| formula | case | functional | remark | result |
|---|---|---|---|---|
| amorphous HfO2 surface with an OH density of 6.7 nm⁻² | reaction O-H* + GaCl3 → O-GaCl2* + HCl at a full inhibitor layer of aniline (bound by aniline + OH* → C6H6N* + H2O; 4.2 per nm²), less one molecule per cell,, 1.19 nm² periodic slab model | ωB97M-V//r2SCAN+rVV10 | not checked against measurements; one patch of a glass that a learned potential made | transition-state energy (relative to the separated reactants) -0.64 eV; activation barrier (from the adsorbed state) 0.53 eV; shift of the transition-state energy by the inhibitor (inhibited less uninhibited surface, each at its best site) 0.52 eV; reaction energy (from the separated reactants to the adsorbed products) -1.11 eV; reaction energy (from the separated reactants to the separated products) -0.77 eV |
| bare W(110) | reaction Hf(OiPr)4 → Hf(OiPr)3* + OiPr* (Hf(OiPr)4 = tetraisopropoxohafnium) at a full inhibitor layer of aniline (bound by aniline → C6H6N* + ½ H2; 2.7 per nm²), 1.48 nm² cell, gas at 10 Pa | transition-state theory on rev-vdW-DF2//r2SCAN+rVV10 | not checked against measurements; the product can fall back, so it assumes a further step that takes 1 s; with estimated vibrations | log10 of the net rate per site in s⁻¹, ignoring competing reactions (150 °C) -14.9; log10 of the net rate per site in s⁻¹, ignoring competing reactions (250 °C) -15.6; log10 of the net rate per site in s⁻¹, ignoring competing reactions (350 °C) -16.1 |
| amorphous InGaZnO4 surface with an OH density of 6.9 nm⁻² | reaction O-H* + Hf(MeCp)2Me(OMe) → O-Hf(MeCp)2Me* + MeOH (Hf(MeCp)2Me(OMe) = methoxo(methyl)bis(methylcyclopentadienyl)hafnium), 1.16 nm² periodic slab model | optB88-vdW//r2SCAN+rVV10 | r2SCAN+rVV10 missed its lab check on barriers; one patch of a glass that a learned potential made; the slab has a lower form | activation barrier (from the adsorbed state) 0.53 eV; transition-state energy (relative to the separated reactants) -1.21 eV |
| Cu (111), bare | reaction C4H9S* + H2 → Et2S + H* at a full inhibitor layer of diethyl sulfide (bound by Et2S → C4H9S* + ½ H2; 2.7 per nm²), 1.48 nm² supercell, gas pressure 10 Pa | transition-state theory on r2SCAN+rVV10 | this method missed its lab check on layers' densities and losses | log10 of the reverse rate constant in s⁻¹ (250 °C) 1.2; log10 of the reaction probability per collision (250 °C) -6.2 |
| bare Ru(0001) | reaction C4H10N* + H2 → BuNH2 + H* at a full inhibitor layer of butylamine (bound by BuNH2 → C4H10N* + ½ H2; 2.5 per nm²), 1.57 nm² cell, gas at 10 Pa | transition-state theory on r2SCAN+rVV10 | this method missed its lab check on layers' densities and losses; a lower path may exist | log10 of the reverse rate constant in s⁻¹ (250 °C) 1.1; log10 of the reaction probability per collision (250 °C) -3.9 |
| Cu2O(100) with 5.6 bridging OH per nm² (a model of copper's native oxide), carrying the product of O-H* + CoCp2 → O-Co(C5H5)* + CpH | reaction Co(C5H5)* + H2 → CoH(C5H5)* + H* (with that H on an atom that held the fragment), 1.43 nm² cell, gas at 10 Pa | transition-state theory on rev-vdW-DF2//r2SCAN+rVV10 | not checked against measurements; a bond of the adsorbed molecule is much longer than in the gas; a spin crossing wasn't calculated; the precursor's own reaction is doubtful; the product can fall back, so it assumes a further step that takes 1 s | log10 of the net rate per site in s⁻¹, ignoring competing reactions (150 °C) -2.7; log10 of the net rate per site in s⁻¹, ignoring competing reactions (250 °C) -3.3; log10 of the net rate per site in s⁻¹, ignoring competing reactions (350 °C) -4.4; log10 of the net rate per site in s⁻¹, ignoring competing reactions (450 °C) -5.3 |
| bare TiN(100) | RuO4 adsorbed on a full inhibitor layer of octylphosphonic acid (bound by OctPO3H2 → PC8H18O3* + ½ H2; 5.0 per nm²), 1.78 nm² cell | rev-vdW-DF2//r2SCAN+rVV10 | not checked against measurements; its electronic state is in doubt | molecular adsorption energy (negative if bound) -3.82 eV |
| bare Co(0001) | reaction C2H3O2* → C2H3O* + O* at a full inhibitor layer of acetic acid (bound by AcOH → C2H3O2* + ½ H2; 6.8 per nm²), 1.47 nm² cell | transition-state theory on rev-vdW-DF2//r2SCAN+rVV10 | r2SCAN+rVV10 missed its lab check on layers' densities and losses; faster ways of decomposing weren't searched; other bonds change too; the product can fall back, so it assumes a further step that takes 1 s; the products may lie far above their lowest places; with estimated vibrations | log10 of the net rate per site in s⁻¹, ignoring competing reactions (150 °C) -10.8; log10 of the net rate per site in s⁻¹, ignoring competing reactions (250 °C) -8.8; log10 of the net rate per site in s⁻¹, ignoring competing reactions (350 °C) -7.4; log10 of the net rate per site in s⁻¹, ignoring competing reactions (450 °C) -6.4 |
| β-Si3N4(0001) with 6.0 OH and 6.0 NH per nm², carrying the product of O-H* + Mo(NtBu)2(NMe2)2 → O-Mo(NtBu)2(NMe2)* + HNMe2 | reaction Mo(NtBu)2(NMe2)* + H2 → MoH(NtBu)(NHtBu)(NMe2)*, 1.50 nm² periodic slab model | r2SCAN+rVV10 | not checked against measurements; a lower path may exist; the precursor's own reaction is doubtful; the slab has a lower form | activation barrier (from the adsorbed state) 1.47 eV; transition-state energy (relative to the separated reactants) 1.41 eV |
| w-CoO(0001) with a bridging OH density of 5.7 × 10¹⁴ cm⁻² (Co native oxide model) | reaction [C5H7O2]* + MoO2Cl2 → Cl* + [C5H7O2]MoO2Cl* at a full inhibitor layer of acetylacetone (enol) (bound by Hacac + OH* → C5H7O2* + H2O; 2.8 per nm²), less one molecule per cell,, 1.40 nm² periodic slab model | HSE06-D3(BJ)//r2SCAN+rVV10 | not checked against measurements | transition-state energy (relative to the separated reactants) -1.75 eV; reaction energy (from the separated reactants to the adsorbed products) -2.19 eV |
| bare Mo(110) | reaction C6H5S* + H2 → PhSH + H* at a full inhibitor layer of benzenethiol (bound by PhSH → C6H5S* + ½ H2; 2.0 per nm²), 1.54 nm² cell | optB88-vdW//r2SCAN+rVV10 | r2SCAN+rVV10 missed its lab check on layers' densities and losses | reaction energy (from the separated reactants to the separated products) 3.53 eV |
| Ru(EtCp)(NC4H4)-exposed amorphous Al2O3 (7.2 OH·nm⁻²) carrying O-Ru(EtCp)* from reaction with O-H*, with pyrrole released | reaction Ru(EtCp)* + H2 → RuH(EtCp)* + H* (with that H on an atom that held the fragment), 1.11 nm² supercell, gas pressure 10 Pa | transition-state theory on r2SCAN+rVV10 | not checked against measurements; one patch of a glass that a learned potential made; the precursor's own reaction is doubtful; the reference surface relaxed to a lower form; the slab has a lower form | Arrhenius activation energy of the reaction from the adsorbed state (250 °C) 1.03 eV; log10 of the prefactor of the reaction from the adsorbed state in s⁻¹ (250 °C) 13.1; log10 of the rate constant of the reaction from the adsorbed state in s⁻¹ (250 °C) 3.2; log10 of the forward rate per site in s⁻¹, ignoring the reverse reaction (250 °C) -5.3 |
| a-SiO2 in the dried state (surface concentration of free OH: 1.4/nm²) with Si sites that are strained and exposed | reaction Hf(MeCp)2Me(OMe) → Hf(MeCp)2(OMe)* + Me* (opening one of the surface's Si-O bonds; Hf(MeCp)2Me(OMe) = methoxo(methyl)bis(methylcyclopentadienyl)hafnium), 1.45 nm² periodic slab model | optB88-vdW//r2SCAN+rVV10 | not checked against measurements; one patch of a glass that a learned potential made; the slab has a lower form | reaction energy (from the separated reactants to the adsorbed products, with the surface annealed) -3.66 eV |
| Si(100)-(2×1), with one H on each dimer atom | reaction MoO2(acac)2 → MoO2(acac)* + acac* (opening one of the surface's Si-Si bonds; MoO2(acac)2 = bis(acetylacetonato)dioxomolybdenum), 2.36 nm² cell, gas at 10 Pa | transition-state theory on r2SCAN+rVV10 | this method missed its lab check on sticking probabilities; a higher saddle may lie on the way; an unconfirmed saddle; with estimated vibrations | log10 of the prefactor of the reaction from the adsorbed state in s⁻¹ (250 °C) 11.5; log10 of the rate constant of the reaction from the adsorbed state in s⁻¹ (250 °C) -5.2 |
| 1 ML fcc-hollow H on Ru(0001) versus amorphous SiO2 terminated by 4.1 OH per nm² | initial uptake of bis(cyclopentadienyl)ruthenium with no inhibitor, under 10 Pa of precursor | transition-state theory on r2SCAN+rVV10 (no better than guessing on published processes) | this method missed its lab check on sticking probabilities; first steps on ideal surfaces, not a film's selectivity; one patch of a glass that a learned potential made; the slab has a lower form; this approach missed its lab check on selectivity; uptake on H-covered Ru may be too high | log10 of the uptake rate on H-covered Ru over that on SiO2 (150 °C) 5.6; log10 of the uptake rate on H-covered Ru over that on SiO2 (250 °C) 3.7; log10 of the uptake rate on H-covered Ru over that on SiO2 (350 °C) 2.5 |
| amorphous MoO3 with 4.1 OH per nm² (a model of molybdenum's native oxide), carrying the product of Ru(cymene)(chd) → Ru(cymene)* + chd | reaction Ru(cymene)* + H2 → RuH(cymene)* + H* (with that H on an atom that held the fragment), 1.46 nm² periodic slab model | optB88-vdW//r2SCAN+rVV10 | not checked against measurements; one patch of a glass that a learned potential made; the precursor's own reaction is doubtful | reaction energy (from the separated reactants to the adsorbed products) -0.04 eV |